| Formula | Space group | Case | Method | Remark | Result |
|---|---|---|---|---|---|
| amorphous phase of In-Ga-Zn-O with 2:3:1 cation stoichiometry | - | Ga atom (bonded to 4 O at 1.83 to 1.92 Å), defect-free quenched configuration #1 | HSE06 on r2SCAN geometries | such values missed their lab check; a learned potential made the glass | ⁷¹Ga quadrupolar coupling constant C_Q -25.0 MHz |
| initially clean (100) surface of MgO after 8.5 O per nm² have each been replaced by 2 F | - | removal of one surface atom as MgF2(g), 1.41 nm² slab cell | rev-vdW-DF2//r2SCAN+rVV10 | not checked against measurements; a rebuilt layer, which a real surface needn't reach; an upper bound | removal energy at the easiest site found, with any ligands taken from the surface 4.38 eV |
| Si nitride Si-N bond cleavage by NH2O⁻ (Si(NHSiH3)3-NH2 cluster, aqueous phase) | - | 3 extra explicit H2O, [etchant] = 1 M, associative pathway | ωB97M-V/SMD//B3LYP-D4 | this method missed its lab check; the change with temperature is unreliable; a lower path may exist; ωB97M-V's Si-N barriers are far below those from measured etch rates | largest free energy barrier at 80 °C measured from the reactants or any preceding minimum 76.9 kJ mol⁻¹; log10 of the Eyring rate constant per bond (s⁻¹) at 80 °C and 1 M etchant 1.5 |
| the gas-phase reaction EtCpH → cyclo[C(CHCH3)CHCHCHCH] + H2 | - | EtCpH: 1-ethylcyclopentadiene | transition-state theory on ωB97M-V//PBE0-D3(BJ) with Lindemann falloff | this method missed its lab check on main-group rates | log10 k(T, p) in s⁻¹ for T = 300 °C, p = 100 Pa, bath gas N2 -24.0 |
| a-SiO2 surface with OH coverage of 4.1 nm⁻² | - | etch step (*O)2Si(OH)2 + H2O(g) → (*O)Si(OH)3 + *OH (H2O breaking the Si-O back bond; once the site has reacted with 1 H2O), Si center with Si-O distances of 1.62, 1.63, 1.63 and 1.64 Å before reaction, 1.63 Å bond cleaved, 1.45 nm² simulation cell | r2SCAN+rVV10 | this method missed its lab check on barriers; a higher saddle may lie on the way; one patch of a glass that a learned potential made; one site of one small amorphous model; the surface is metastable, as it has a lower form | activation barrier relative to the adsorbed reactants 1.77 eV; transition-state energy minus the sum of the isolated reactant energies 0.98 eV; activation energy of the reverse reaction 1.43 eV |
| Si(100)-(2×1), with one Cl on each dimer atom | - | etch step (*Si)2(*SiCl)SiCl + MeOH(g) → (*Si)2(*SiCl)Si(OCH3) + HCl(g) (MeOH replacing Cl), 1.18 nm² cell | HSE06-D3(BJ)//r2SCAN+rVV10 with a ωB97M-V cluster correction | r2SCAN+rVV10 missed its lab check on barriers | activation barrier relative to the adsorbed reactants 0.57 eV; transition-state energy minus the sum of the isolated reactant energies 0.40 eV; E_a,rev (from adsorbed products) 0.26 eV; effective activation energy E_a,eff (largest rise from any state to any subsequent state, desorption included) 0.57 eV |
| gas-phase MoO2Cl fragmenting into MoOCl and atomic oxygen | - | - | PBE0-D3(BJ)//ωB97X-D3(BJ) | not checked against measurements | ΔE_diss(0 K) 6.02 eV |
| amorphous phase of In-Ga-Zn-O with 4:2:3 cation stoichiometry | - | O atom (bonded to 2 Ga and 1 Zn; 2.87 Å from the defect) at an O vacancy holding one H (charge +1; as H on metal; the missing O was bonded to 2 In and 1 Ga; nearest metals Ga at 1.6 Å, In at 2.1 Å, In at 2.9 Å, In at 3.1 Å and Ga at 3.2 Å) | HSE06 on r2SCAN geometries | such values missed their lab check; a learned potential made the glass | ¹⁷O quadrupolar coupling constant C_Q 4.78 MHz |
| the gas-phase dissociative electron attachment e⁻ + Ti(O)H → TiO⁻ + H | - | - | CCSD(T)//ωB97X-D3(BJ) | not checked against measurements; some of this molecule's thresholds have a large triples correction | 0 K thermochemical limit for the reaction 1.22 eV |
| amorphous phase of In-Ga-Zn-O with 2:1:1 cation stoichiometry | - | O atom (bonded to 3 In and 1 Ga at 1.88 to 2.45 Å), defect-free quenched configuration #3 | r2SCAN with semicore states | such values missed their lab check; a learned potential made the glass | ¹⁷O quadrupolar coupling constant C_Q 2.67 MHz |
| gas-phase reaction ZnH(NiPr2) → ZnH(NHiPr) + propene | - | - | transition-state theory on ωB97M(2)//PBE0-D3(BJ) | not checked against measurements | log10 of the high-pressure-limit rate constant in s⁻¹ at 200 °C -16.3; log10 of the high-pressure-limit rate constant in s⁻¹ at 300 °C -11.1; log10 of the high-pressure-limit rate constant in s⁻¹ at 400 °C -7.4 |
| amorphous phase of In-Ga-Zn-O with 4:1:1 cation stoichiometry | - | O atom (bonded to 3 In and 1 Zn at 1.94 to 2.28 Å), defect-free quenched configuration #3 | HSE06 on r2SCAN geometries | such values missed their lab check; a learned potential made the glass | ¹⁷O quadrupolar coupling constant C_Q 3.79 MHz |
| vapor-phase ligand metathesis of ZnCl2 with Al(C2H5)3 giving Zn(C2H5)Cl and Al(C2H5)2Cl | - | - | ωB97M-V//ωB97X-D3(BJ) | not checked against measurements | heat of reaction ΔH at 298 K -49.4 kJ mol⁻¹; ΔG_rxn (100 °C, 1 bar) -57.1 kJ mol⁻¹; ΔG_rxn (200 °C, 1 bar) -59.5 kJ mol⁻¹; ΔG_rxn (300 °C, 1 bar) -61.9 kJ mol⁻¹; ΔG_rxn (400 °C, 1 bar) -64.4 kJ mol⁻¹ |
| amorphous In-Zn oxide (In:Zn = 1:3) | - | O atom (neighbours In at 2.13 Å (which has 6 O), In at 2.15 Å (6 O), In at 2.16 Å (6 O), Zn at 2.28 Å (3 O); 3.62 Å from the defect) at an O vacancy (charge 0; the missing O was bonded to 1 In and 3 Zn; nearest metals Zn at 1.7 Å, Zn at 1.9 Å, In at 2.2 Å, Zn at 2.4 Å and Zn at 3.1 Å), 1 eV broadening, energy scale calibrated to ZnO's measured peak | r2SCAN with a full core hole | such values missed their lab check; a learned potential made the glass; it may ionize in a larger cell | O K-edge XANES onset energy at σ = 0.25 Mb 531.54 eV; E_centroid (O K-edge XAS, 528–548 eV) 538.17 eV; location of the 1st of 3 maxima in the O K-edge absorption cross-section 533.9 eV; energy of the 2nd of 3 maxima in the oxygen K-edge X-ray absorption spectrum 538.1 eV; energy of the 3rd of 3 absorption maxima at the oxygen K edge 545.3 eV |
| first transition state in the aqueous cleavage of the Si-H bond of SiH(SiH3)2-H (a cluster model of silicon) by F⁻ | - | 2 further explicit waters, etchant at 1 mol/L, associative path; at this point: Si-F forms | ωB97M-V/SMD//B3LYP-D4 | - | WBI(Si–H_leaving) 0.93; IAO partial charge of the central Si 0.39 e; IAO-derived partial atomic charge on the H being displaced -0.15 e; Wiberg bond index of the forming Si–F bond 0.17 |
| hydroxylated monoclinic HfO2(-111), with 2.3 terminal OH and 2.3 bridging OH per nm² | - | reaction O-H* + AlCl3 → O-AlCl2* + HCl (first ligand exchange), A_cell = 1.31 nm² | RPBE//r2SCAN+rVV10 | not checked against measurements; other bonds change too | E(pre-reaction complex) − E(surface) − E(gas-phase reactant) -1.67 eV; reaction energy from separated reactants to separated products -0.83 eV |
| InGaZnO4 | P2/m | Re on Ga's site, Ga and Zn ordered in rows, charge +3, spin 1/2, about Cs symmetry, nucleus: Re with 5 O at 1.79 to 2.08 Å, part of the defect and with the most spin | DD-PBE0 on HSE06 geometries | - | spin density integrated over the atom's Voronoi cell 0.680 electrons |
| third intermediate in the aqueous cleavage of the Si-N bond of Si(NH2)3-N(SiH3)2 (a cluster model of silicon nitride) by HF with H3O⁺ | - | 3 further explicit waters, etchant at 1 mol/L, its parts already together, associative path; at this point: adduct | B3LYP-D4/C-PCM | - | Si–N(leaving group) distance 1.730 Å; new-bond length d(Si–O) 1.634 Å; ∠(new bond, bond to LG) 119 ° |
| bare W(110) surface | - | C atom (bonded to 3 H and O) of intact adsorbed MeOH, surface coverage 0.88 nm⁻² | r2SCAN+rVV10 | - | bonded C–H distance 1.09 Å; bonded C–O distance 1.45 Å; perpendicular height above the outermost heavy atom of the adsorbate-free substrate 3.3 Å |
| gas-phase dissociative electron attachment e⁻ + Ta(OMe) → Ta⁻ + OCH3 | - | - | ωB97M-V//ωB97X-D3(BJ) | not checked against measurements; an atom's spin-orbit lowering may be too small | 0 K thermochemical limit for the reaction 4.44 eV |
| amorphous phase of In-Ga-Zn-O with 3:2:1 cation stoichiometry | - | In atom (bonded to 5 O; 3.75 Å from the defect) at an O vacancy (charge 0; the missing O was bonded to 3 In and 1 Ga; nearest metals In at 1.4 Å, Ga at 2.1 Å, In at 2.3 Å, In at 2.6 Å and Zn at 3.3 Å) | r2SCAN meta-GGA | such values missed their lab check, which had only other elements; a learned potential made the glass; it may ionize in a larger cell | indium-115 quadrupolar coupling C_Q -268 MHz; electric field gradient asymmetry parameter 0.65 |
| TaN | P-6m2 | substrate-free layer, 0.72 nm thick, parallel to the (0001) plane, 5-atomic-layer slab, Ta termination on both surfaces, ordered N overlayer adsorbed on the upper one at a coverage of 6.7 atoms/nm², 300 K, current ∥ [11-20] | r2SCAN meta-GGA | not checked against measurements; for the clean film: magnetic here, unlike the bulk, perhaps spuriously; for the clean film: functionals differ widely on its moments; for the clean film: not relaxed again in its lowest spin state; for the clean film: another spin state competes | ballistic conductance normalised by that of the bare film for the same transport direction 1.14 |
| MoHF5* + H* -> MoF5* + H2* on Mo (110) | - | - | rev-vdW-DF2 | this method missed its lab check; only an estimate, as no saddle converged | activation barrier with respect to the separately adsorbed reactants 1.17 eV |
| gas-phase reaction Sc2Br6 → 2 ScBr3 | - | - | RPBE//PBE0-D3(BJ) | not checked against measurements | reaction enthalpy for dissociation at 298 K 136.6 kJ mol⁻¹ |
| gaseous SbH(tBu) | - | name: (tert-butyl)hydridoantimony | ωB97M-V//ωB97X-D3(BJ) | not checked against measurements | adiabatic electron affinity EA_ad 1.22 eV |
| lone Ti atom on free-standing graphene with a 4-vacancy cluster comprising one C site and its three adjacent sites | - | - | RPBE on r2SCAN+rVV10 geometries | the same calculation in r2SCAN+rVV10 missed its lab check | binding strength at the deepest site, measured from the isolated atom (positive if bound) 4.48 eV; lowest-energy-site energy with respect to an adatom on the pristine monolayer -3.35 eV |
| Ga single atom on defective free-standing 1H-TaS2 monolayer with one missing Ta atom | - | at its adsorption site | rev-vdW-DF2 | the same calculation in r2SCAN+rVV10 missed its lab check | atom-to-midplane distance of the sheet 2.78 Å |
| SiH3(NiPr2) on clean Si0.5Ge0.5(100)-p(2×2) with buckled dimers | - | coverage 0.82 × 10¹⁴ cm⁻², molecular state | r2SCAN+rVV10 | this method missed its lab check; one random arrangement of the alloy | E_slab+ads − E_slab − E_ads,free -1.13 eV |
| gas-phase reaction TeHI → Te + HI | - | - | CCSD(T)//PBE0-D3(BJ) | not checked against measurements; spin-orbit coupling is treated only roughly | heat of reaction at 298 K (ΔH, negative if exothermic) 132.5 kJ mol⁻¹ |
| hydroxylated ZrO2(-111) in the monoclinic phase, with 4.5 bridging OH/nm² | - | reaction [C4H9S]* + Ru(tmm)(CO)3 → [C4H9S]Ru(tmm)(CO)2* + CO (Ru(tmm)(CO)3 = tricarbonyl(trimethylenemethane)ruthenium) at a full inhibitor layer of butanethiol (bound by BuSH + OH* → C4H9S* + H2O; 3.0 per nm²), in-plane cell area 1.33 nm² | HSE06-D3(BJ)//r2SCAN+rVV10 | not checked against measurements | final-state energy with products adsorbed, relative to reactants at infinite separation 0.11 eV; reaction energy from the separated reactants to the separated products 0.22 eV |
| vapor-phase ligand metathesis of SiF4 with Al(CH3)3 giving SiF3CH3 and Al(CH3)2F | - | - | PW6B95-D3(BJ)//ωB97X-D3(BJ) | not checked against measurements | activation enthalpy ΔH‡ at 298 K for the singlet pathway from isolated reactants 20.1 kJ mol⁻¹ |
| AlH2Cl* dissociation to AlH2* + Cl* at the (111) surface of iridium | - | - | rev-vdW-DF2 | this method puts whole depositions too far uphill; a bond is so stretched that an adsorbate may be little more than its pieces | reaction energy for separately adsorbed reactants and products 1.05 eV |